At the r2SCAN level, Li2B12H12 [#202] (remark: the crystal is unstable) shows an energy to give off H2 of 0.87 eV per molecule.
At the r2SCAN level, Ni3Fe5Y2B2 [#183] shows an energy of formation of -0.29 eV per atom.